With r2SCAN+rVV10, we obtain for La4Bi2PS (space group Imma, #74) an intraband plasma frequency of 2.60 eV, a root-mean-square Fermi velocity of 4.70 ×10⁵ m/s, a ρ_0 × λ of 36.0 ×10⁻¹⁶ Ω m², a lowest Drude plasma frequency of 2.55 eV, a maximum plasma frequency of 2.63 eV and a best-axis ρλ of 34.6 ×10⁻¹⁶ Ω m².
Calculations on RbCrI3 (space group C2/c) with r2SCAN+U+rVV10 yield an average net Bader charge per Rb atom of 0.85 e, an average net Bader charge per Cr atom of 1.12 e and an average net Bader charge per I atom of -0.66 e.
Calculations on TiGe (space group Pnma, #62) with DFT-r2SCAN yield an average net Bader charge per Ti atom of 1.26 e and an average net Bader charge per Ge atom of -1.26 e.
Calculations on Ni7Rh2Cu2 (space group P-1, #2) with DFT-r2SCAN yield a Ni-3d N(E_F) per eV per Ni atom of 1.03, a Rh-4d N(E_F) per eV per Rh atom of 0.92 and a Cu-3d N(E_F) per eV per Cu atom of 0.26.
Calculations on NbPt2Zn (space group P4/mmm) with DFT-r2SCAN yield a ρλ along the worst axis of 12.7 ×10⁻¹⁶ Ω m².
With DFT-r2SCAN, we obtain for MgPdIn4 (space group Cmcm, #63) an average atomic basin volume of magnesium from Bader analysis of 8.7 Å³, an average atomic basin volume of palladium from Bader analysis of 25.4 Å³ and an average atomic basin volume of indium from Bader analysis of 25.6 Å³.
With r2SCAN+rVV10, we obtain for Li2AgNpCl8 (space group P-1, #2) an energy above the convex hull of 34 meV/atom, a cohesive energy (E_coh) of 3.55 eV per atom, a density of 3.57 g/cm³ and an E_form (SOC) of -1.734 eV per atom.
Calculations on Mo2CuAl5 (space group P4/mmm) with DFT-r2SCAN yield a K_0 of 158 GPa.
Calculations on Dy2Rh3Si5 (space group C2/c, #15) with DFT-r2SCAN yield a Dy-5d N(E_F) per eV per Dy atom of 0.44, a Rh-4d N(E_F) per eV per Rh atom of 0.48 and a Si-3p N(E_F) per eV per Si atom of 0.21.
With r2SCAN+rVV10, we obtain for CuNb4Te2Se6 (space group C2/m, #12) a volume per atom of 22.0 Å³/atom.
Calculations on PdHfF6 (space group R-3, #148) with DFT-r2SCAN yield an AFM ordering temperature (T_N) of 16 K, a T_MFA of 21 K, an asymptotic Curie temperature of -22 K, a magnon bandwidth of 5.8 meV and a spin-wave velocity along the fastest direction of 4.0 km/s.
With DFT-r2SCAN, we obtain for FeNi6Al (space group P4/mmm, #123) a μ_0M_s of 0.85 T and an electron spin polarisation at ε_F of -48 %.
With DFT-r2SCAN, we obtain for La4NiZn (space group F-43m) an enthalpy of formation of -0.21 eV per atom.
Calculations on Y5Zn2Te (space group I4/mcm, #140) with DFT-r2SCAN yield a μ_0M_s of 0.071 T and an electron spin polarisation at ε_F of 36 %.
With DFT-HSE06, we obtain for K2CdZn2Te4 (space group C2/m) a calculated E_gap of 1.64 eV.
With DFT-r2SCAN, we obtain for Pd5In (space group Cmmm, #65) an elastic constant C44 of 74.8 GPa, an elastic constant C55 of 68.5 GPa and an elastic constant C66 of 78.4 GPa.